r2SCAN gives an O atom (bonded to 2 In, 1 Ga and 1 Zn; 3.37 Å from the defect) at an O vacancy holding one H (charge +1; as H on metal; the missing O was bonded to 2 In and 1 Ga; nearest metals Ga at 1.9 Å, In at 2.4 Å, In at 2.9 Å, Zn at 3.3 Å and Zn at 4.0 Å) in reduced-density amorphous InGaZnO$_4$ (ρ = 4.75 g cm⁻³) (remark: such values missed their lab check; a learned potential made the glass; the sign means little, as η is near 1) a ¹⁷O QCC (C_Q) of 0.79 MHz and an electric field gradient asymmetry parameter of 0.90.

r2SCAN predicts that an O atom (bonded to 1 In and 3 Zn; 3.85 Å from the defect) at an O vacancy holding one H (charge -1; as H on metal; the missing O was bonded to 1 In and 2 Zn; nearest metals Zn at 1.9 Å, Zn at 2.3 Å, Zn at 2.9 Å, In at 2.9 Å and Zn at 3.3 Å) in amorphous In-Ga-Zn-O (In:Ga:Zn = 1:1:2) (remark: such values missed their lab check; a learned potential made the glass; it may ionize in a larger cell; metals trap two of the electrons, and in HSE06 such forms are almost never as stable as charge +1; includes a lasting rearrangement of the glass) has a ¹⁷O QCC (C_Q) of -2.94 MHz and an electric field gradient asymmetry parameter of 0.61.

HSE06 on r²SCAN geometries gives an O atom (neighbours Ga at 1.90 Å (which has 4 O), Zn at 2.11 Å (4 O), In at 2.25 Å (5 O), In at 2.26 Å (6 O); 2.52 Å from the defect) at an O vacancy holding one H (charge -1; as H on metal; the missing O was bonded to 2 In, 1 Ga and 1 Zn; nearest metals Zn at 1.9 Å, Ga at 2.0 Å, In at 2.1 Å, In at 2.4 Å and Ga at 3.4 Å) in amorphous In-Ga-Zn-O (In:Ga:Zn = 3:1:2) (remark: such values missed their lab check; a learned potential made the glass; it may ionize in a larger cell; metals trap two of the electrons, and in HSE06 such forms are almost never as stable as charge +1) a ¹⁷O QCC (C_Q) of 1.42 MHz and an electric field gradient asymmetry parameter of 0.89.

LAK on r²SCAN geometries predicts that an O atom (bonded to 1 In and 3 Zn at 1.92 to 2.15 Å) in amorphous In-Ga-Zn-O (In:Ga:Zn = 3:1:1) (melt-quench model no. 1, without defects) (remark: such values missed their lab check; a learned potential made the glass) has a ¹⁷O QCC (C_Q) of -3.30 MHz.

r2SCAN predicts that an O atom (bonded to 2 In and 2 Zn; 3.60 Å from the defect) at an O vacancy (charge +2; the missing O was bonded to 2 In and 1 Ga; nearest metals In at 2.2 Å, Ga at 2.5 Å, Zn at 3.2 Å, Zn at 3.3 Å and In at 3.3 Å) in amorphous In-Ga-Zn-O (In:Ga:Zn = 5:1:6) (remark: such values missed their lab check; a learned potential made the glass; includes a lasting rearrangement of the glass) has a ¹⁷O QCC (C_Q) of 5.36 MHz and an electric field gradient asymmetry parameter of 0.30.

LAK on r²SCAN geometries gives an O atom (bonded to 1 In and 2 Ga at 1.83 to 2.12 Å) in amorphous In-Ga-Zn-O (In:Ga:Zn = 2:2:1) (melt-quench model no. 4, without defects) (remark: such values missed their lab check; a learned potential made the glass) a ¹⁷O QCC (C_Q) of 4.50 MHz.

HSE06 on r²SCAN geometries gives an O atom (bonded to 1 Ga and 3 Zn at 1.84 to 2.49 Å) in amorphous In-Ga-Zn-O (In:Ga:Zn = 2:1:1) (melt-quench model no. 3, without defects) (remark: such values missed their lab check; a learned potential made the glass) a ¹⁷O QCC (C_Q) of 4.48 MHz.

r²SCAN with semicore states predicts that an O atom (bonded to 2 In, 1 Ga and 1 Zn at 1.82 to 2.57 Å) in amorphous In-Ga-Zn-O (In:Ga:Zn = 1:1:4) (melt-quench model no. 4, without defects) (remark: such values missed their lab check; a learned potential made the glass) has a ¹⁷O QCC (C_Q) of 3.60 MHz.

HSE06 on r²SCAN geometries predicts that an O atom (bonded to 2 In, 1 Ga and 1 Zn; 3.37 Å from the defect) at an O vacancy (charge +2; the missing O was bonded to 1 In, 1 Ga and 1 Zn; nearest metals Zn at 2.4 Å, In at 2.9 Å, Ga at 3.2 Å, Ga at 3.3 Å and Ga at 3.4 Å) in amorphous In-Ga-Zn oxide (In:Ga:Zn = 1:3:2) (remark: such values missed their lab check; a learned potential made the glass) has a ¹⁷O QCC (C_Q) of 3.52 MHz.

LAK on r²SCAN geometries gives an O atom (bonded to 2 In and 2 Zn; 2.87 Å from the defect) at an O vacancy (charge +2; the missing O was bonded to 2 In, 1 Ga and 1 Zn; nearest metals Ga at 2.0 Å, In at 2.1 Å, In at 2.5 Å, Zn at 2.6 Å and Zn at 3.2 Å) in amorphous In-Ga-Zn oxide (In:Ga:Zn = 4:2:3) (remark: such values missed their lab check; a learned potential made the glass) a ¹⁷O QCC (C_Q) of -1.99 MHz.

HSE06 on r²SCAN geometries predicts that an O atom (bonded to 4 In; 3.21 Å from the defect) at interstitial H (charge -1; as a hydroxyl; nearest metals In at 2.4 Å, In at 2.5 Å, In at 2.6 Å, In at 2.8 Å and In at 3.1 Å) in amorphous form of In$_2$O$_3$ (remark: such values missed their lab check; a learned potential made the glass; the structure isn't a minimum in HSE06; metals trap two of the electrons, and in HSE06 such forms are almost never as stable as charge +1; includes a lasting rearrangement of the glass) has a ¹⁷O QCC (C_Q) of -1.55 MHz.

r²SCAN with semicore states gives an O atom (bonded to 3 In and 1 Zn at 2.06 to 2.29 Å) in amorphous In-Ga-Zn-O (In:Ga:Zn = 4:1:1) (melt-quench model no. 2, without defects) (remark: such values missed their lab check; a learned potential made the glass) a ¹⁷O QCC (C_Q) of -3.42 MHz.